- cyclo-CH2CH2CH2CH2CH2CH2CH2CH2 adsorbed on Ir(211): detailed balance with unit sticking on optB88-vdW//rev-vdW-DF2 (remark: the same calculation in rev-vdW-DF2 missed its lab check on binding energies) log10 k_des (s⁻¹) at 200 °C 5.2, log10 k_des (s⁻¹) at 300 °C 7.2, log10 k_des (s⁻¹) at 400 °C 8.6
- quartz (silicon(IV) oxide) (P3_221, #154), Se dopant on an O site (Se(O)), charge +1, spin 1/2, about C1 symmetry, nucleus: Se with 2 Si at 2.28 to 2.30 Å, part of the defect and with the most spin: PBEsol on HSE06 geometries atomic spin population (Voronoi partitioning) 0.731 electrons
- amorphous SiO2 (OH/Si = 1/6, modeled as Si36O75H6), reaction Si-OH + HCl → Si-Cl + H2O of one molecule with one Si-OH bond, for a representative 1.62 Å bond between the Si under attack (bound to 4 O) and the leaving-group O (bound to 1 H and 1 Si, bond angle 115°): transition-state theory on r2SCAN+rVV10 (remark: not checked against measurements; the glass is a bond-switching model; rough, as the saddle's unstable mode wasn't resolved; leaves out any barrier to the bond's final parting; no tunnelling or back reaction) log10 prefactor (s⁻¹, incl. ZPE term, 900 °C) 11.6
- the reaction SiH2F* → SiHF* + H* on Ru(0001): rev-vdW-DF2 (remark: not checked against measurements; a bond is so stretched that an adsorbate may be little more than its pieces) reaction energy with each species adsorbed separately -0.19 eV
- tetragonal (P42/nmc) HfO2 with Gd on 12.5% of the cation sites, Ce on 6.25% of the cation sites and compensating vacancies on 3.12% of the O sites, stress-free, one quasi-random Hf26Gd4Ce2O62 cell: r²SCAN (remark: not checked against measurements; the tetragonal cell is distorted, and is tetragonal only on average) orientationally averaged ε_∞ 4.80
- indium gallium zinc oxide (InGaZnO4) (P2/m, #10), Hf–Al defect pair (Hf(In)–Al(Ga)), ordered Ga/Zn rows, defect charge +1, site: In, nearest neighbors: 6 × O at 2.17–2.23 Å: r²SCAN (remark: such values missed their lab check, which had only other elements) average change in zinc 2p binding energy from its perfect-crystal value for 2 atoms 2.9 Å from the defect center (initial-state approximation) 0.36 eV, initial-state ΔBE(Ga 2p) vs. defect-free crystal (single atom at r = 4.1 Å from defect center) 0.59 eV, average change in zinc 2p binding energy from its perfect-crystal value for 2 atoms 4.6 Å from the defect center (initial-state approximation) 0.44 eV
- a shorted capacitor of wurtzite Al0.67Sc0.33N (0001) between Al(111) electrodes, 8 cation planes thick, ordered alloy with zigzag chains of the rarer cation, fcc Al strained to fit the film, abrupt single-domain model, with 1 N removed and 1 O added for each outermost cation at its top interface, polarized toward the top interface: PBEsol on r2SCAN+rVV10 geometries (remark: not checked against measurements; an electrode reconstructed; carriers spilled into the film in r2SCAN+rVV10, so barriers and fields reflect a pinned band edge, not the interface; an electrode reconstructed in the reference capacitor) ΔΦ_Bn (top interface, vs. stoichiometric interface) -1.34 eV
- gaseous PO2, name: phosphorus dioxide: binary-encounter-Bethe (BEB) theory on Hartree-Fock orbitals with an ωB97M-V threshold (remark: not checked against measurements) σ_ion (total, electron impact, 100 eV) 4.97 Å², σ_ion (total, electron impact, 200 eV) 4.26 Å², σ_ion (total, electron impact, 500 eV) 2.65 Å², σ_ion (total, electron impact, 1000 eV) 1.65 Å²
- decomposition of surface-bound CH3NC to surface-bound CH2NC and hydrogen adatom on Ni(111): rev-vdW-DF2 (remark: not checked against measurements) reaction energy with each species adsorbed separately 0.39 eV
- electron-attachment-induced dissociation of gaseous WI into I⁻ and a neutral tungsten atom: B2GP-PLYP-D3(BJ)//ωB97X-D3(BJ) (remark: not checked against measurements; a ground state's spin is unsure) thermodynamic threshold energy at 0 K 0.20 eV
- the gas-phase reaction B(OEt)3 + H2O → B(OH)(OEt)2 + EtOH: ωB97M-V//PBE0-D3(BJ) (remark: not checked against measurements; the barrier from the reactants' complex may be much higher) ΔH‡ (298 K), one step, relative to separated reactants 90.0 kJ/mol, one-step Gibbs free energy barrier at 298 K and 1 bar relative to the separated reactants 136 kJ/mol, one-step Gibbs free energy barrier at 500 K and 1 bar relative to the separated reactants 167 kJ/mol, one-step Gibbs free energy barrier at 700 K and 1 bar relative to the separated reactants 198 kJ/mol
- gas-phase dissociative electron attachment e⁻ + InF3(py) → InF2(py)⁻ (as loosely held pieces) + F, py: pyridine: B2GP-PLYP-D3(BJ)//ωB97X-D3(BJ) (remark: not checked against measurements) thermodynamic threshold energy at 0 K 2.26 eV
- wurtzite AlN with Zn on 4.17% of the cation sites and Si on 4.17% of the cation sites, stress-free, one quasi-random Al44Zn2Si2N48 cell: r²SCAN ε_⊥(0) relative to c at fixed strain 7.93, low-frequency dielectric constant for E ∥ c, clamped cell 9.31
- 4H-SiC (P63mc), H on C's site, 4H polytype, quasi-cubic (k) C site, charge +1, H relaxed off the site, no free-carrier scattering, averaged over directions: HSE06 (partly with r2SCAN force constants) + T-matrix and Boltzmann transport (remark: the same calculation in r2SCAN missed its lab check on dopants that give free carriers; the defect's scattering is probably a little low; from a small supercell, whose images affect the defect strongly; rough, as an atom is too loosely held to be harmonic) number density of defects degrading the 300 K lattice thermal conductivity by 10% 1.2e+18 cm^-3, number density of defects degrading the 300 K lattice thermal conductivity by 50% 2.2e+19 cm^-3
- isolated neutral Al–Fe atom pair, lowest-energy state found, with respect to the isolated atoms: scalar-relativistic MP2 (remark: not checked against measurements) pair potential V(r) at r = 0.45 Å 926.1 eV, pair potential V(r) at r = 0.5 Å 682.3 eV, pair potential V(r) at r = 0.6 Å 396.1 eV, pair potential V(r) at r = 0.7 Å 245.4 eV, pair potential V(r) at r = 0.8 Å 151.1 eV, pair potential V(r) at r = 0.9 Å 90.74 eV
- Mo(110) with adsorbed CHOH: r2SCAN+rVV10//rev-vdW-DF2 (remark: the same calculation in rev-vdW-DF2 missed its lab check; some starts fell apart, so it may be short-lived) formation energy referenced to gas-phase CH4, H2O and H2 1.02 eV